| Formula | System | Method | Remark | W(attacked)–O(leaving) distance [Å] | Internuclear distance r between the attacked tungsten and the sulfur of the attacking molecule [Å] | d(S_molecule–H_transferred) [Å] | O···H distance (leaving atom to transferred atom) [Å] |
|---|---|---|---|---|---|---|---|
| WO$_{3}$ in the amorphous state | reaction W-O + H2S → W-SH + H-O of one molecule with one W-O bond, at one 1.93 Å bond picked as typical, with the attacked W bonded to 6 O, and the leaving O to 2 W at an angle of 109° to the bond, in the product | r²SCAN+rVV10 | a learned potential made the glass; its cells are open ones, with large voids; the attacked bond doesn't fully break | 2.13 | 2.40 | 2.58 | 0.99 |